Simulation summary

Compound  System  Method  Remark  Standard Gibbs energy change (ΔG°, 25 °C) [kJ/mol]
aqueous conversion of [Hf(C4H6NO4)(OH)3(H2O)2] (octahedral, singlet, ligand bound by 1 carboxyl O, protonated at amine N) to [Hf(C4H6NO4)(OH)3(H2O)3] (capped octahedral, singlet, ligand bound by 1 carboxyl O, protonated at amine N)  balanced by liquid water; ligand, in any protonation state: L-aspartate  ωB97M-V/SMD//B3LYP-D4 with 12 explicit outer waters and a learned potential's vibrations  not checked against measurements; unsure by about 10 kJ/mol  12.0
aqueous conversion of [Sr(C2H7O7P2)(H2O)6]⁺ (square antiprismatic, singlet, ligand bound by 2 phosphoryl O, protonated at alcohol O and phosphoryl O ×3) to [Sr(C2H7O7P2)(H2O)5]⁺ (dodecahedral, singlet, ligand bound by 1 alcohol OH and 2 phosphoryl O, protonated at coordinated alcohol O and phosphoryl O ×3)  balanced by liquid water; ligand, in any protonation state: 1-hydroxyethane-1,1-diphosphonate  ωB97M-V/SMD//B3LYP-D4 with 12 explicit outer waters and a learned potential's vibrations  not checked against measurements; unsure by about 10 kJ/mol  12.0
aqueous conversion of [VOF(OH)(H2O)3] (octahedral, doublet) to [VOF(OH)(H2O)2] (trigonal bipyramidal, doublet)  water gained or lost referenced to the liquid  ωB97M-V/SMD//B3LYP-D4 with 12 explicit outer waters and a learned potential's vibrations  not checked against measurements; unsure by about 10 kJ/mol; a structure keeps a stray imaginary mode  4.0
aqueous conversion of [CrO2(C2O4)(H2O)] (distorted trigonal bipyramidal, singlet, ligand bound by 2 carboxyl O) to [CrO2(C2HO4)(OH)] (tetrahedral, singlet, ligand bound by 1 carboxyl O, protonated at carboxyl O)  balanced by liquid water; ligand, in any protonation state: oxalate  ωB97M-V/SMD//B3LYP-D4 with no outer waters  not checked against measurements  0.4
aqueous conversion of [La(SO4)2(H2O)7]⁻ (capped square antiprismatic, singlet, ligand bound by 2 sulfuryl O) to [La(SO4)2(H2O)6]⁻ (capped square antiprismatic, singlet, ligand bound by 3 sulfuryl O)  balanced by liquid water; ligand, in any protonation state: sulfate  ωB97M-V/SMD//B3LYP-D4 with no outer waters  not checked against measurements  -7.0
aqueous conversion of [Ru(C3H3O4)(H2O)4]⁺ (octahedral, singlet, ligand bound by 2 carboxyl O, protonated at carboxyl O) to [Ru(C3H3O4)(H2O)5]⁺ (octahedral, singlet, ligand bound by 1 carboxyl O, protonated at carboxyl O)  balanced by liquid water; ligand, in any protonation state: malonate  r2SCAN-D4/SMD//B3LYP-D4 with no outer waters  not checked against measurements  7.4
the aqueous conversion of [Cd(C6H5O2)(H2O)4]⁺ (distorted octahedral, singlet, ligand bound by 1 phenolic O and 1 phenolic OH, protonated at coordinated phenolic O) to [Cd(C6H5O2)(H2O)5]⁺ (octahedral, singlet, ligand bound by 1 phenolic O, protonated at phenolic O)  balanced by liquid water; ligand, in any protonation state: catecholate  ωB97M-V/SMD//B3LYP-D4 with no outer waters  not checked against measurements  5.6
aqueous conversion of [Zn(NH2OH)3(H2O)3]²⁺ (octahedral, singlet, ligand bound by 1 O on N and 2 amine N, protonated at O on N ×2 and amine N) to [Zn(NH2OH)3(H2O)2]²⁺ (trigonal bipyramidal, singlet, ligand bound by 3 amine N, protonated at O on N ×3)  balanced by liquid water; ligand, in any protonation state: hydroxylamine  LC-ωPBE-D3(BJ)/SMD//B3LYP-D4 with no outer waters  not checked against measurements  1.0
aqueous conversion of [Ce(C9H6NO)(H2O)6]²⁺ (square antiprismatic, doublet, ligand bound by 1 phenolic O and 1 ring N) to [Ce(C9H6NO)(H2O)7]²⁺ (dodecahedral, doublet, ligand bound by 1 phenolic O)  balanced by liquid water; ligand, in any protonation state: 8-hydroxyquinolinate  ωB97M-V/SMD//B3LYP-D4 with no outer waters  not checked against measurements  20.0
aqueous conversion of [Bi(C6H4O7)(H2O)3]⁻ (pentagonal pyramidal, singlet, ligand bound by 1 alcohol O and 2 carboxyl O) to [Bi(C6H4O7)(H2O)4]⁻ (capped trigonal prismatic, singlet, ligand bound by 1 alcohol O and 2 carboxyl O)  balanced by liquid water; ligand, in any protonation state: citrate  ωB97M-V/SMD//B3LYP-D4 with 12 explicit outer waters and a learned potential's vibrations  not checked against measurements; unsure by about 10 kJ/mol  4.0
the aqueous conversion of [Zr(C3H6NO3)(OH)3(H2O)] (distorted octahedral, singlet, ligand bound by 1 amine N and 1 carboxyl O, protonated at alcohol O) to [Zr(C3H6NO3)(OH)3(H2O)2] (octahedral, singlet, ligand bound by 1 carboxyl O, protonated at alcohol O)  balanced by liquid water; ligand, in any protonation state: L-serinate  LC-ωPBE-D3(BJ)/SMD//B3LYP-D4 with no outer waters  not checked against measurements  21.3
aqueous conversion of [NiCl4(H2O)2]⁻ (octahedral, doublet) to [NiCl4(H2O)]⁻ (square pyramidal, doublet)  water gained or lost referenced to the liquid  r2SCAN-D4/SMD//B3LYP-D4 with no outer waters  not checked against measurements  4.3
aqueous conversion of [Ru(C4H3O6)(OH)(H2O)2] (octahedral, triplet, ligand bound by 1 alcohol O and 2 carboxyl O, protonated at alcohol O) to [Ru(C4H4O6)(OH)2(H2O)2] (octahedral, singlet, ligand bound by 1 alcohol O and 1 carboxyl O, protonated at alcohol O and carboxyl O)  balanced by liquid water; ligand, in any protonation state: L-tartrate  PBE0-D3(BJ)/SMD//B3LYP-D4 with no outer waters  not checked against measurements  27.7
aqueous conversion of [La(C3H2O4)2(H2O)7]⁻ (tricapped trigonal prismatic, singlet, ligand bound by 2 carboxyl O) to [La(C3H2O4)2(H2O)4]⁻ (dodecahedral, singlet, ligand bound by 4 carboxyl O)  balanced by liquid water; ligand, in any protonation state: malonate  ωB97M-V/SMD//B3LYP-D4 with 12 explicit outer waters and a learned potential's vibrations  not checked against measurements; unsure by about 10 kJ/mol  24.0
aqueous conversion of [Sn(C2H3O2)2(OH)2(H2O)2] (octahedral, singlet, ligand bound by 2 carboxyl O) to [Sn(C2H3O2)2(OH)2] (octahedral, singlet, ligand bound by 4 carboxyl O)  balanced by liquid water; ligand, in any protonation state: acetate  LC-ωPBE-D3(BJ)/SMD//B3LYP-D4 with no outer waters  not checked against measurements  -8.8
aqueous conversion of [Cr(C2H3O2)2(H2O)4]⁺ (octahedral, quartet, ligand bound by 2 carboxyl O) to [Cr(C2H3O2)2(H2O)3]⁺ (octahedral, quartet, ligand bound by 3 carboxyl O)  balanced by liquid water; ligand, in any protonation state: acetate  LC-ωPBE-D3(BJ)/SMD//B3LYP-D4 with no outer waters  not checked against measurements  12.6